DFT results

Formula	Symmetry	Case	Functional	Result
TaNbAs2P2	Cm	-	DFT (PBEsol)	ΔEf -0.65 eV/atom
BaCa₂PBi	P4mm	-	DFT (PBEsol)	B0 28 GPa
TiFeCoSi	F4̄3m	(001)-plane biaxial strain: +0.75%	vdW-DF	computed VBM–CBM gap 0.00 eV
Ca2MgTe2S	Immm	-	r2SCAN meta-GGA	a-axis lattice constant 4.176 Å; lattice parameter b 6.229 Å; lattice parameter c 12.76 Å; volumetric mass density 3.918 g/cm3; mean nearest-neighbor separation 2.864 Å
PbCd₂ZnSe₄	Pm	-	GLLB-SC	electron band mass 0.26 m0
GaAl₂N₂P	Cm	-	DFT-LDA	computed VBM–CBM gap 0.00 eV
Li₇TaO₆	R3	(0001)-plane biaxial strain: +2.4%	DFT (PBEsol)	mean atomic volume 9.4 Å^3/atom
ZrHfS₃Te	P3m1	(0001)-plane biaxial strain: +0.5%	r2SCAN+rVV10	mean atomic volume 25.1 Å^3/atom